Task: estimate the r2SCAN result for an O atom (neighbours Ga at 1.90 Å (which has 5 O), Zn at 2.03 Å (5 O), In at 2.11 Å (3 O), Ga at 2.30 Å (5 O); 4.08 Å from the defect) at an O vacancy holding one H (charge 0; as H on metal; the missing O was bonded to 2 In, 1 Ga and 1 Zn; nearest metals Zn at 1.6 Å, In at 2.1 Å, In at 2.7 Å, Ga at 3.2 Å and Zn at 3.5 Å) in low-density non-crystalline InGaZnO4 (mass density 5.53 g/cm³) (remark: not checked against measurements; a learned potential made the glass; this form is never the stable one in HSE06).
Answer: Fermi contact coupling A_iso of ¹⁷O -26.5 MHz, principal value of A(¹⁷O) with the smallest magnitude -15.0 MHz, intermediate-magnitude principal component of the oxygen-17 hyperfine interaction -15.2 MHz and largest-magnitude principal value of the ¹⁷O hyperfine tensor -49.3 MHz

Q: What does r2SCAN+rVV10 give for Rh adatom on freestanding pristine h-BN monolayer, biaxially stretched by 2% (remark: this method missed its lab check)?
A: The adsorption energy at the most stable site, relative to the isolated atom (positive = bound) is 1.15 eV, the saddle-point energy for passing through, measured from the free-atom limit is 4.53 eV, the formation energy at the most stable site, referenced to bulk Rh is 4.64 eV and the energy relative to bulk Rh at the transition state for passing through is 10.31 eV.